DFT results

Q: What does ωB97X-D3(BJ) give for the Ti(CH3)Cl3 + SiH2I2 → Ti(CH3)Cl2I + SiH2ClI ligand-exchange transition state in the gas phase (on the singlet potential energy surface)?
A: The length of the forming Si–Cl bond is 2.28 Å and the Mayer's bond order for the nascent silicon-chlorine bond is 0.70.

Task: estimate the ωB97X-D3(BJ) result for the gas-phase protolysis SiH(N(CH3)2)3 + HCl → SiHCl(N(CH3)2)2 + HN(CH3)2.
Answer: new Si–Cl bond length in the first product 2.08 Å, MBO of the newly formed Si–Cl bond in product 1 1.10, Hirshfeld charge of Si in the first product 0.40 e, length of the new hydrogen–nitrogen bond in the second reaction product 1.01 Å and Mayer bond order (MBO) of the newly formed H–N bond in the second product 0.98